Computed values

- gaseous GeCl2(NMe3), name: dichloro(trimethylamine)germanium: binary-encounter-Bethe (BEB) theory on G0W0 levels//ωB97X-D3(BJ) (remark: this method missed its lab check) peak total electron-impact ionization cross section 22.3 Å²
- amorphous oxide with a metal composition of In:Ga:Zn = 3:2:1, O atom (bonded to 2 In, 1 Ga and 1 Zn; to 1 In, 1 Ga and 1 Zn without the defect; 3.47 Å from the defect) at interstitial H (charge +1; as a hydroxyl; nearest metals In at 2.5 Å, Zn at 2.5 Å, Zn at 2.8 Å, In at 2.9 Å and In at 3.0 Å): HSE06 on r2SCAN geometries (remark: such values missed their lab check; a learned potential made the glass) quadrupole coupling C_Q of ¹⁷O 3.27 MHz
- reaction Pt(Cp)* + H* → Pt* + CpH* on Pt(111): harmonic transition-state theory on optB88-vdW//rev-vdW-DF2 (remark: the same calculation in rev-vdW-DF2 missed its lab check on barriers; the saddle is only one stage's, and another may be higher; DFT didn't follow the whole path) log10 of the forward rate constant in s⁻¹ (200 °C, per site at unit coverages) 2.1, log10 of the forward rate constant in s⁻¹ (300 °C, per site at unit coverages) 4.0, log10 of the forward rate constant in s⁻¹ (400 °C, per site at unit coverages) 5.3, log10 of the backward rate constant in s⁻¹ (300 °C, per site at unit coverages) 8.5
- a-GaZnO (Ga:Zn = 1:5), O atom (neighbours Zn at 1.93 Å (which has 4 O), Zn at 1.94 Å (4 O), Zn at 1.95 Å (4 O), Zn at 1.97 Å (4 O)), defect-free, quenched sample 7, 1 eV broadening, energy scale calibrated to ZnO's measured peak: LAK with a full core hole on r2SCAN geometries (remark: not checked against measurements; a learned potential made the glass) peak cross-section of the O K-edge absorption (the only peak) 1.29 Mb
- oxygen interstitial near the heterointerface of an amorphous HfO2 film on amorphous InGaZnO4, 6.9 Å into the amorphous InGaZnO4 from interface 2, bonded to 1 In + 1 O + 1 Zn at charge 0, bonded to 1 Ga + 3 Zn at charge -2: HSE06 (remark: one site in one model; shallow levels aren't counted; includes a wider rearrangement of the stack; the defect moves or rebonds away from this site; its depth differs with its charge) stable charge with the Fermi level at the VBM of amorphous InGaZnO4 0.00 e, stable charge with the Fermi level at the CBM of amorphous InGaZnO4 -2 e
- alpha-quartz GeO2 in P3121, Ti on Ge's site, charge +1, spin 1/2, about C1 symmetry, nucleus: Ge with 4 O at 1.71 to 1.85 Å, 1.85 Å from the atom with the most spin: r2SCAN on HSE06 geometries (remark: a lower, rearranged state exists; the isotropic part lacks core polarization) isotropic ⁷³Ge hyperfine coupling a 11.3 MHz, axial ⁷³Ge hyperfine coupling b (A∥ = a + 2b) 0.38 MHz
- BAs in No. 216, in shear on (110) along [1-10], other stresses relaxed: r2SCAN true shear stress (at 21% shear strain) 19.6 GPa, true shear stress (at 24.5% shear strain) 21.4 GPa, true shear stress (at 28% shear strain) 22.8 GPa, true shear stress (at 31.5% shear strain) 24.0 GPa, true shear stress (at 35% shear strain) 24.8 GPa, true shear stress (at 38.5% shear strain) 25.5 GPa
- (0001) face of beta-Si3N4 carrying 6.0 NH2 sites and 6.0 NH sites per nm², band of the rock of CH3 bonded to Si (the lower in wavenumber of 2 such; one mode per cell) at the reacting site after the step N-H* + SiMe3(NMe2) → N-SiMe2(NMe2)* + CH4, 1.5 nm² cell: r2SCAN+rVV10 (remark: not checked against measurements; the product may have lower forms) infrared intensity (per cell, field normal to the surface) 0.0 km/mol
- TiN in No. 225, adsorbed Cl* on the (100) facet, unreconstructed, with the step along [010], on the vicinal (501) surface with terraces 10.5 Å wide, one Cl per 8.4 Å of step, with Cl in the terrace's middle, bonded to 1 Ti of the terrace: PBEsol height above the unrelaxed terrace (the lower of its 2 distinct values) 2.42 Å, height above the unrelaxed terrace (the higher of its 2 distinct values) 2.45 Å, shortest Cl-Ti distance 2.36 Å
- α-quartz SiO2 in P3221, P on Si's site next to interstitial O, net spin 1 μB at charge 0 and 0 μB at charge -1, in a metastable form at charge -1: r2SCAN + one-dimensional multiphonon theory with HSE06 coupling (remark: from an extrapolated curve; other routes probably dominate; depends on where the coupling is taken; such values missed their lab check badly, and real capture can be far faster) direct multiphonon capture cross-section at 300 K (hole capture at charge -1) 4.4e-18 cm²
- aqueous Si-Si bond cleavage of Si(OH)-Si by HF2⁻ plus NH4⁺, ten-atom silicon cage capped with H, corner site, as on the (111) face (cluster model), 3 further explicit waters, etchant at 1 mol/L, its parts already together, associative path: r2SCAN-D4/SMD//B3LYP-D4 (remark: this method missed its lab check; no saddle was found, so a constrained structure stands in for it) Gibbs energy of the second transition state relative to the separated reactants (Si-Si breaks and H transfer, 25 °C) 72.3 kJ/mol
- Ni3Al in No. 221, L12 structure, in shear on (111) along [1-10], other stresses relaxed: PBEsol strain energy (at 1.4% shear strain) 0.4 meV/atom, strain energy (at 3.5% shear strain) 2.7 meV/atom, strain energy (at 7% shear strain) 10.3 meV/atom, strain energy (at 10.5% shear strain) 21.3 meV/atom, strain energy (at 14% shear strain) 33.8 meV/atom, strain energy (at 16.2% shear strain) 41.5 meV/atom